HSE06-D3//r2SCAN+rVV10 gives benzotriazole adsorbed on β-Si3N4(0001) with 6.0 NH2 and 6.0 NH per nm² (adsorbed without dissociation, 0.67/nm²) (remark: not checked against measurements) a binding energy to the surface (negative if bound) of -0.87 eV.
scalar-relativistic CCSD(T) predicts that a single gas-phase pair of neutral Cl and Os atoms (lowest electronic state found, relative to the separated-atom limit) (remark: not checked against measurements; lacks spin-orbit coupling, which matters here) has an interaction energy at a separation of 1 Å of 130.6 eV, an interaction energy at a separation of 1.1 Å of 81.19 eV, an interaction energy at a separation of 1.2 Å of 50.07 eV, an interaction energy at a separation of 1.3 Å of 30.54 eV, an interaction energy at a separation of 1.4 Å of 18.09 eV and an interaction energy at a separation of 1.5 Å of 10.04 eV.
r2SCAN predicts that an In atom (bonded to 6 O; 4.00 Å from the defect) at an O vacancy holding one H (charge -1; as H on metal; the missing O was bonded to 2 Ga and 1 Zn; nearest metals Ga at 1.6 Å, Zn at 1.6 Å, Ga at 1.9 Å, Zn at 3.6 Å and Ga at 3.8 Å) in amorphous InGaZnO4 (a-InGaZnO4) (remark: not checked against measurements; a learned potential made the glass; metals trap two of the electrons, and in HSE06 such forms are almost never as stable as charge +1; includes a lasting rearrangement of the glass; without the cell's charged background, about 0.2 eV higher per unit of positive charge; with the core hole its sign may differ) has an initial-state In 1s core-level binding energy shift relative to the In average in the defect-free film of -0.15 eV and an In 1s binding energy shift in the initial-state approximation, relative to the same atom without the defect of 0.01 eV.
ωB97X-D3(BJ) gives gaseous GeMe2(SiH3)⁻ (singlet, anion of: dimethyl(silyl)germanium) a Hirshfeld charge on Ge of -0.19 e, a Hirshfeld group charge of each methyl ligand of -0.25 e and a net charge on the silyl ligand from Hirshfeld analysis of -0.32 e.
ωB97M-V//ωB97X-D3(BJ) predicts that gaseous cyclohexanone has a change in cation energy upon geometry optimization from the neutral structure of -0.12 eV.
LDA gives antipolar orthorhombic (Pbca) HfO2 (clamped to the polar phase's (111) plane at +1% biaxial strain, in its own lowest orientation) (remark: not checked against measurements) a smallest pseudocubic lattice constant of 4.981 Å, an intermediate pseudocubic lattice parameter of 5.018 Å and a pseudocubic long-axis length of 5.200 Å.
ωB97M-V//ωB97X-D3(BJ) predicts that the gas-phase dissociation SnMeI2⁺ → SnMeI⁺ + I (remark: not checked against measurements) has a dissociation energy at 0 K of 2.33 eV.
DD-PBE0 on HSE06 geometries predicts that Ge(Si)–H(i) in quartz (SiO2) in P3221, #154 (charge 0, spin 1/2, about C1 symmetry, nucleus: Si with 4 O at 1.60 to 1.61 Å, 3.21 Å from the atom with the most spin) (remark: this charge is never the stable one; the isotropic part lacks core polarization) has a ²⁹Si isotropic hf coupling (A_xx + A_yy + A_zz)/3 of -12.8 MHz and an A_dip(²⁹Si) (A∥ = A_iso + 2A_dip) of -1.59 MHz.
harmonic transition-state theory on rev-vdW-DF2 gives the reaction Ni(CH3N(CH3)CH2C(CH3)O)(dmap)* → Ni(dmap)* + CH3N(CH3)CH2C(CH3)O* on Ni-terminated δ-Ni2Si(100) (axes b < a < c) (dmap: 1-dimethylamino-2-propoxide) (remark: this method missed its lab check on barriers; the surface itself rearranges; the barrier may be too low, as DFT didn't follow the whole path; the barrier may be far too high, as the path may not begin at the reactant's lowest pose) a decadic logarithm of the forward rate coefficient in s⁻¹ at 200 °C of 7.2, a decadic logarithm of the forward rate coefficient in s⁻¹ at 300 °C of 8.2, a decadic logarithm of the forward rate coefficient in s⁻¹ at 400 °C of 8.9 and a base-10 logarithm of the per-site reverse rate constant in s⁻¹ at 300 °C and unit coverages of 2.5.
LAK ΔSCF on r2SCAN geometries gives an O atom (of a hydroxyl; neighbours Ga at 1.86 Å (which has 4 O), Zn at 1.99 Å (4 O); H at 0.984 Å; 0.98 Å from the defect) at interstitial H (charge -1; as a hydroxyl; nearest metals Ga at 2.4 Å, Zn at 2.5 Å, Zn at 2.5 Å, Ga at 2.8 Å and In at 3.0 Å) in amorphous In-Ga-Zn-O (In:Ga:Zn = 1:4:1) (remark: a learned potential made the glass; it may ionize in a larger cell; metals trap two of the electrons, and in HSE06 such forms are almost never as stable as charge +1; without the cell's charged background, about 0.2 eV higher per unit of positive charge) an O 1s core-level shift (CLS) from the mean O binding energy in the pristine film of 1.30 eV.
ωB97M-V//ωB97X-D3(BJ) gives the gas-phase reaction e + SO2I2 → SOI2⁺ + O + 2e with rearrangement of the fragment ion (remark: not checked against measurements) a minimum energy thermochemically required for the reaction at 0 K of 13.31 eV.
r2SCAN+rVV10 gives the reaction Si-O + NH3 → Si-NH2 + H-O of one molecule with one Si-O bond in B- and P-doped silica glass with B:P:Si = 3:2:14 (simulated as Si28B6P4O75) (site selected as typical, Si–O distance 1.61 Å, first shell of 4 O for the attacked Si and 2 Si for the leaving O, Si–O–Si = 139°) (remark: the glass is a bond-switching model; a higher saddle may lie on the way) a ΔE_ZPE at the TS (vs. free gas + empty glass) of -0.01 eV.